| formula | space group | case | functional | remark | average Fermi velocity [×10⁵ m/s] |
|---|---|---|---|---|---|
| cubic Lu4NiGa12 | Im-3m | r2SCAN structure | LAK | - | 6.99 |
| hexagonal HfRuSi | P-62m | r2SCAN structure | LAK | - | 5.48 |
| cubic LuGa3 | Pm-3m | r2SCAN structure | DFT-HSE06 | - | 11.2 |
| antifluorite Rh2As | - | r2SCAN structure | LAK | - | 8.42 |
| ZrB12 | Fm-3m | r2SCAN structure | DFT-PBEsol | - | 11.2 |
| michenerite (BiPdTe) | - | r2SCAN structure | LAK | without dispersion, so weakly bound layers or chains may lie too far apart | 5.20 |
| B2 ScAl | Pm-3m | r2SCAN structure | LAK | - | 5.64 |
| hexagonal Zr6PtSb2 | P-62m | r2SCAN structure | r2SCAN with spin–orbit coupling | - | 3.78 |
| hexagonal Ti2AlN | P6_3/mmc | r2SCAN structure | DFT-HSE06 | - | 5.33 |
| C40 VSi2 | - | r2SCAN structure | DFT-PBEsol | - | 2.66 |
| Li2IrGa | F-43m | r2SCAN structure | DFT-PBEsol | - | 8.84 |
| monoclinic BaPd2Bi2 | P2_1/m | r2SCAN structure, axes b < a < c | DFT-HSE06 | without dispersion, so weakly bound layers or chains may lie too far apart | 6.79 |